ZrO2(001) (monoclinic, clean surface), ordered monolayer of the thiol C18H38S (R-SH → RS* + H*, R = octadecyl, H* on a surface anion) by rev-vdW-DF2 (remark: not checked against measurements; the surface may rebuild to a lower form; a small difference, which magnifies errors; at one density or more, includes a rearrangement of the surface) => reaction energy ΔEr per molecule inserted into the monolayer (from 2.48 to 3.73 molecules/nm², negative if downhill) -3.0 eV
clean tantalum (110) surface, ordered monolayer of the thiol C6H6S (R-SH → RS* + ½ H2, R = phenyl) by optB88-vdW on rev-vdW-DF2 geometries (remark: not checked against measurements; a small difference, which magnifies errors; at one density or more, a ring has leant over, and binds through its carbons; at one density or more, a packing with broken molecules is lower, so the layer may not last) => reaction energy ΔEr per molecule inserted into the monolayer (from 3.72 to 4.35 molecules/nm², negative if downhill) -2.1 eV
bare Pt(111), ordered monolayer of the alkyne C14H26 (R-C≡CH → RCC* + ½ H2, R = dodecyl) by r2SCAN+rVV10 on rev-vdW-DF2 geometries (remark: not checked against measurements; a small difference, which magnifies errors) => reaction energy ΔEr per molecule inserted into the monolayer (from 3.75 to 4.28 molecules/nm², negative if downhill) -2.3 eV, reaction energy ΔEr per molecule inserted into the monolayer (from 4.28 to 5.00 molecules/nm², negative if downhill) -2.4 eV
bare Rh(111), ordered monolayer of the carboxylic acid C9H18O2 (R-COOH → RCOO* + ½ H2, R = octyl) by r2SCAN+rVV10 on rev-vdW-DF2 geometries (remark: not checked against measurements; a small difference, which magnifies errors) => reaction energy ΔEr per molecule inserted into the monolayer (from 4.02 to 4.60 molecules/nm², negative if downhill) -1.5 eV, reaction energy ΔEr per molecule inserted into the monolayer (from 4.60 to 5.36 molecules/nm², negative if downhill) -1.3 eV
bare Ag(111), ordered monolayer of the phosphonic acid C6H2F5O3P (R-PO(OH)2 → RPO3H* + ½ H2, R = pentafluorophenyl) by optB88-vdW on rev-vdW-DF2 geometries (remark: not checked against measurements; a small difference, which magnifies errors) => reaction energy ΔEr per molecule inserted into the monolayer (from 2.78 to 3.47 molecules/nm², negative if downhill) -2.5 eV, reaction energy ΔEr per molecule inserted into the monolayer (from 3.47 to 3.97 molecules/nm², negative if downhill) -2.0 eV
bare rutile TiO2(110), ordered monolayer of the thiol C10H5F17S (R-SH → RS* + H*, R = 1H,1H,2H,2H-perfluorodecyl, H* on a surface anion) by r2SCAN+rVV10 on rev-vdW-DF2 geometries (remark: not checked against measurements; sensitive to the slab's thickness; a small difference, which magnifies errors; at one density or more, protons moved, so the layer isn't quite the equation's product) => reaction energy ΔEr per molecule inserted into the monolayer (from 2.61 to 3.49 molecules/nm², negative if downhill) -1.8 eV
α-Al2O3 (surface orientation (1-102), no adsorbates), ordered monolayer of the carboxylic acid C7H6O2 (R-COOH → RCOO* + H*, R = phenyl, H* on a surface anion) by BEEF-vdW on rev-vdW-DF2 geometries (remark: not checked against measurements; a small difference, which magnifies errors) => reaction energy ΔEr per molecule inserted into the monolayer (from 2.74 to 4.11 molecules/nm², negative if downhill) -3.1 eV
bare tetragonal SrTiO3(001), TiO2-ended, ordered monolayer of the carboxylic acid C11H5F17O2 (R-COOH → RCOO* + H*, R = 1H,1H,2H,2H-perfluorodecyl, H* on a surface anion) by optB88-vdW on rev-vdW-DF2 geometries (remark: not checked against measurements; a small difference, which magnifies errors) => reaction energy ΔEr per molecule inserted into the monolayer (from 1.65 to 2.20 molecules/nm², negative if downhill) -2.2 eV, reaction energy ΔEr per molecule inserted into the monolayer (from 2.20 to 3.30 molecules/nm², negative if downhill) -3.5 eV
unpassivated (110) face of rutile-structured GeO2, ordered monolayer of the carboxylic acid C13H26O2 (R-COOH → RCOO* + H*, R = dodecyl, H* on a surface anion) by optB88-vdW on rev-vdW-DF2 geometries (remark: not checked against measurements; sensitive to the slab's thickness; a small difference, which magnifies errors; at one density or more, protons moved, so the layer isn't quite the equation's product) => reaction energy ΔEr per molecule inserted into the monolayer (from 3.74 to 4.20 molecules/nm², negative if downhill) -1.6 eV
HfO2(001) (monoclinic, clean surface), ordered monolayer of the thiol C6HF5S (R-SH → RS* + H*, R = pentafluorophenyl, H* on a surface anion) by BEEF-vdW on rev-vdW-DF2 geometries (remark: not checked against measurements; the surface may rebuild to a lower form; a small difference, which magnifies errors; at one density or more, includes a rearrangement of the surface) => reaction energy ΔEr per molecule inserted into the monolayer (from 2.53 to 3.79 molecules/nm², negative if downhill) -0.4 eV
bare CoSi2(111), ending in a Si-Co-Si trilayer, ordered monolayer of the carboxylic acid C7H6O2 (R-COOH → RCOO* + ½ H2, R = phenyl) by rev-vdW-DF2 (remark: not checked against measurements; a small difference, which magnifies errors) => reaction energy ΔEr per molecule inserted into the monolayer (from 3.28 to 4.10 molecules/nm², negative if downhill) -2.9 eV
pristine RuAl(110), ordered monolayer of the carboxylic acid C12H24O3 (R-COOH → RCOO* + ½ H2, R = 11-hydroxyundecyl) by optB88-vdW on rev-vdW-DF2 geometries (remark: not checked against measurements; r2SCAN+rVV10's magnetism here may be an artefact; a small difference, which magnifies errors) => reaction energy ΔEr per molecule inserted into the monolayer (from 3.19 to 3.99 molecules/nm², negative if downhill) -2.9 eV, reaction energy ΔEr per molecule inserted into the monolayer (from 3.99 to 5.32 molecules/nm², negative if downhill) -3.8 eV
clean β-Ga2O3(010), ordered monolayer of the alcohol C10H5F17O (R-OH → RO* + H*, R = 1H,1H,2H,2H-perfluorodecyl, H* on a surface anion) by BEEF-vdW on rev-vdW-DF2 geometries (remark: not checked against measurements; the uncoated surface has a lower, rebuilt form; a small difference, which magnifies errors; at one density or more, includes a rearrangement of the surface) => reaction energy ΔEr per molecule inserted into the monolayer (from 1.46 to 2.91 molecules/nm², negative if downhill) -2.0 eV
clean ruthenium (0001) surface, ordered monolayer of the carboxylic acid C8H8O2 (R-COOH → RCOO* + ½ H2, R = benzyl) by BEEF-vdW on rev-vdW-DF2 geometries (remark: not checked against measurements; a small difference, which magnifies errors) => reaction energy ΔEr per molecule inserted into the monolayer (from 3.17 to 3.97 molecules/nm², negative if downhill) -1.5 eV, reaction energy ΔEr per molecule inserted into the monolayer (from 3.97 to 4.54 molecules/nm², negative if downhill) 1.5 eV
bare WC(0001), ending in W, ordered monolayer of the carboxylic acid C9H18O2 (R-COOH → RCOO* + ½ H2, R = octyl) by optB88-vdW on rev-vdW-DF2 geometries (remark: not checked against measurements; a small difference, which magnifies errors; at one density or more, a carboxylate has bent over, and binds through its carbon too) => reaction energy ΔEr per molecule inserted into the monolayer (from 3.90 to 4.55 molecules/nm², negative if downhill) -3.2 eV, reaction energy ΔEr per molecule inserted into the monolayer (from 4.55 to 5.47 molecules/nm², negative if downhill) -3.9 eV
clean rhenium (0001) surface, ordered monolayer of the carboxylic acid C7H6O2 (R-COOH → RCOO* + ½ H2, R = phenyl) by r2SCAN+rVV10 on rev-vdW-DF2 geometries (remark: not checked against measurements; a small difference, which magnifies errors; at one density or more, a ring has leant over, and binds through its carbons) => reaction energy ΔEr per molecule inserted into the monolayer (from 3.81 to 4.36 molecules/nm², negative if downhill) -1.0 eV, reaction energy ΔEr per molecule inserted into the monolayer (from 4.36 to 5.08 molecules/nm², negative if downhill) -1.9 eV
clean palladium (111) surface, ordered monolayer of the carboxylic acid C7H6O2 (R-COOH → RCOO* + ½ H2, R = phenyl) by BEEF-vdW on rev-vdW-DF2 geometries (remark: not checked against measurements; r2SCAN+rVV10's magnetism here may be an artefact; a small difference, which magnifies errors) => reaction energy ΔEr per molecule inserted into the monolayer (from 3.81 to 4.36 molecules/nm², negative if downhill) 0.3 eV
pristine GaN(10-10), ordered monolayer of the carboxylic acid C13H23F3O2 (R-COOH → RCOO* + H*, R = 12,12,12-trifluorododecyl, H* on a surface anion) by r2SCAN+rVV10 on rev-vdW-DF2 geometries (remark: not checked against measurements; a small difference, which magnifies errors) => reaction energy ΔEr per molecule inserted into the monolayer (from 2.43 to 3.04 molecules/nm², negative if downhill) -4.8 eV, reaction energy ΔEr per molecule inserted into the monolayer (from 3.04 to 4.06 molecules/nm², negative if downhill) -3.2 eV
pristine NiAl(110), ordered monolayer of the phosphonic acid C7H9O3P (R-PO(OH)2 → RPO3H* + ½ H2, R = benzyl) by BEEF-vdW on rev-vdW-DF2 geometries (remark: not checked against measurements; a small difference, which magnifies errors) => reaction energy ΔEr per molecule inserted into the monolayer (from 3.46 to 4.33 molecules/nm², negative if downhill) -1.5 eV
hydroxylated rutile SnO2(110), with 4.7 terminal OH and 4.7 bridging OH per nm², ordered monolayer of the silanetriol C10H7F17O3Si (O-H* + R-Si(OH)3 → O-Si(OH)2R* + H2O, R = 1H,1H,2H,2H-perfluorodecyl) by rev-vdW-DF2 (remark: not checked against measurements; sensitive to the slab's thickness; the silanes aren't cross-linked; a small difference, which magnifies errors) => reaction energy ΔEr per molecule inserted into the monolayer (from 2.33 to 3.11 molecules/nm², negative if downhill) -1.3 eV
clean molybdenum (110) surface, ordered monolayer of the phosphonic acid C11H25O3P (R-PO(OH)2 → RPO3H* + ½ H2, R = undecyl) by optB88-vdW on rev-vdW-DF2 geometries (remark: not checked against measurements; a small difference, which magnifies errors) => reaction energy ΔEr per molecule inserted into the monolayer (from 3.58 to 4.09 molecules/nm², negative if downhill) -4.5 eV
clean gold (111) surface, ordered monolayer of the sulfonic acid C10H5F17O3S (R-SO3H → RSO3* + ½ H2, R = 1H,1H,2H,2H-perfluorodecyl) by r2SCAN+rVV10 on rev-vdW-DF2 geometries (remark: not checked against measurements; without the herringbone reconstruction; a small difference, which magnifies errors) => reaction energy ΔEr per molecule inserted into the monolayer (from 2.29 to 2.75 molecules/nm², negative if downhill) -2.0 eV, reaction energy ΔEr per molecule inserted into the monolayer (from 2.75 to 3.43 molecules/nm², negative if downhill) -1.5 eV
pristine TiC(100), ordered monolayer of the phosphonic acid C4H11O3P (R-PO(OH)2 → RPO3H* + ½ H2, R = butyl) by r2SCAN+rVV10 on rev-vdW-DF2 geometries (remark: not checked against measurements; a small difference, which magnifies errors) => reaction energy ΔEr per molecule inserted into the monolayer (from 3.06 to 3.57 molecules/nm², negative if downhill) -2.3 eV, reaction energy ΔEr per molecule inserted into the monolayer (from 3.57 to 4.29 molecules/nm², negative if downhill) -2.1 eV
bare θ-TaN(0001), ending in Ta, ordered monolayer of the phosphonic acid C10H6F17O3P (R-PO(OH)2 → RPO3H* + ½ H2, R = 1H,1H,2H,2H-perfluorodecyl) by rev-vdW-DF2 (remark: not checked against measurements; the uncoated surface has a lower, rebuilt form; a small difference, which magnifies errors; at one density or more, a packing that reacted further is lower, so the layer may not last) => reaction energy ΔEr per molecule inserted into the monolayer (from 2.69 to 3.36 molecules/nm², negative if downhill) -3.3 eV